First-principles data

SrAu4ZnIn [I-4m2]; r2SCAN; a 7.160 Å; c 5.523 Å
C [Fd-3m], Se substituting for C, 1 in 54; MACE-MPA-0 (machine-learned potential); substitutional energy 9.47 eV
Ni3Cu3Al2 [P3m1]; revTPSS; D(E) averaged from about 0.4 eV below to about 0.4 eV above EF 0.733 states/eV per atom; spin polarisation in the vicinity of the Fermi level -38.42 %; largest local spin magnetic moment μ_spin 0.687 Bohr magnetons
CdHgS2 [R-3m], (10-10) facet, 7.1 Å thick; PBEsol; specific surface energy 0.21 J/m2
Sr2Bi2O7 [Imma], Y atom occupying a Sr lattice site (site 1 of 2), 1 in every 8 substituted; HSE06; substitutional energy -2.47 eV
Pt5Pd3 [P4/mmm], (110) surface, 3.9 Å film; r2SCAN (remark: doubtful); D(E) averaged from about 0.2 eV below to about 0.2 eV above EF 1.717 states/eV per atom
NbMo3S4Se4 [P-6m2]; r2SCAN+D3(BJ); D(E) averaged from about 0.4 eV below to about 0.4 eV above EF 0.207 states/eV per atom
SnGe5Se5Te [P3m1], In atom occupying a Sn lattice site, 1 in every 4 substituted; PBEsol (remark: doubtful: it relaxed to a cell whose proportions differ from the given one's by over 8%); substitutional energy 0.17 eV
Sc3AlO6 [C2/m]; HSE06; a 9.150 Å; b 5.341 Å; c 5.090 Å
Cs2PbSn2Te4 [C2/m], (010) facet, 8.8 Å thick; r2SCAN+rVV10; specific surface energy 0.36 J/m2
RbCrSe2 [P-3m1]; PBEsol+DMFT; largest long-lived d-shell local moment in the paramagnetic state 3.277 Bohr magnetons; largest unscreened (instantaneous) d-shell local moment 3.466 Bohr magnetons
Cd3HgS3Se [Amm2]; r2SCAN0; calculated maximum gap around the Fermi energy 2.282 eV; calculated energy gap between occupied and unoccupied states 2.282 eV
VSn2S5Se [Cm]; r2SCAN+D3(BJ); magnetic moment per atom 0.11 μ_B/atom
Mn6Co5Ni [Immm], (001) facet, 6.0 Å thick; HISS; electron work function 4.05 eV
ScS [P63/mmc], (11-20) surface, 3.6 Å film; LDA; electron work function 4.12 eV
BeTlBr3 [C2/m]; r2SCAN+rVV10; formation enthalpy -1.28 eV per atom
LaYMg6 [P4/mmm]; HSE12; D(E) averaged from about 0.4 eV below to about 0.4 eV above EF 0.380 states/eV per atom; Voigt–Reuss–Hill shear modulus 27.97 GPa; Hill-averaged Young's modulus 68.10 GPa; C11 87.01 GPa; C12 3.12 GPa; C13 30.70 GPa
Mg3Hf2 [R-3m], (11-20) facet, 6.3 Å thick; LDA; electron work function 3.02 eV
V5Cr [P63/mmc]; PBEsol; D(E) averaged from about 0.4 eV below to about 0.4 eV above EF 0.725 states/eV per atom; Voigt–Reuss–Hill shear modulus 76.90 GPa; Hill-averaged Young's modulus 204.9 GPa; C11 312.0 GPa; C12 134.2 GPa; C13 160.4 GPa
Zr5Pb3As [P63/mcm], neutral Zr vacancy (8-fold site), 36 atoms/cell; r2SCAN+rVV10; D(E) averaged from about 0.4 eV below to about 0.4 eV above EF 0.548 states/eV per atom
VRu3Ge2 [P4/mmm], (101) surface, 5.7 Å film; PBEsol; electron work function 4.49 eV
Ta4WCr [P4/mmm]; HSE06; D(E) averaged from about 0.4 eV below to about 0.4 eV above EF 0.852 states/eV per atom
LaPdRh3Hg [R3m]; PBEsol; D(E) averaged from about 0.4 eV below to about 0.4 eV above EF 1.157 states/eV per atom; LaPd4Hg–LaRh4Hg mixing energy (F-43m endmembers as reference) 27.85 meV per atom
HfTe, (11-20) surface slab, slab thickness of about 7 Å; rMS-RPBEl; electron affinity χ 3.43 eV